First-principles data

We ran PET-OMAD-S (machine-learned potential) on Sr₃Se₂Te [P-3m1] and found that its modulus of rigidity (Hill average) is 25.60 GPa, its isotropic Young's modulus in the Voigt–Reuss–Hill (VRH) scheme is 63.45 GPa, its elastic stiffness constant C11 is 73.33 GPa, its elastic stiffness constant C12 is 21.82 GPa, its elastic stiffness constant C13 is 27.74 GPa and its elastic stiffness constant C33 is 63.84 GPa.